Q: What does r2SCAN meta-GGA give for the (001) surface of NaRaP (Pnma)?
A: The surface energy is 0.51 J/m2.

Q: What does r2SCAN meta-GGA give for AlCo₄Fe₃ (P4/mbm)?
A: The formation energy is -0.30 eV/atom.

Q: What does r²SCAN+rVV10 give for PtSnSb (P213) (no spin)?
A: The formation energy is -0.42 eV/atom.

Q: What does r2SCAN meta-GGA give for InPaO4 (Pbcn)?
A: The density is 8.07 g/cm³, the energy above competing phases is 50 meV/atom and the cohesive energy is 6.32 eV/atom.

Q: What does r²SCAN+DMFT at 600 K with a fixed double counting, paramagnetic give for ZnMn₃Nb₂ (P6₃/mmc) (double counting: fixed, bands: r2scan, kelvin: 600)?
A: The paramagnet's gap by DMFT is 0.0 eV, the paramagnet's largest lasting local moment along one axis by DMFT is 0.83 μB and the largest instantaneous local moment along one axis by DMFT is 2.22 μB.

Q: What does r2SCAN meta-GGA give for WRhYO₆ (P3̄1c)?
A: The formation energy is -2.23 eV/atom.

Q: What does r2SCAN meta-GGA give for the (100) face of IrMnSi (Pnma)?
A: The surface energy is 1.85 J/m2.

Task: estimate the r2SCAN meta-GGA result for YIn4N5 (R3m).
Answer: density 6.60 g/cm³, energy above competing phases 53 meV/atom and cohesive energy 4.18 eV/atom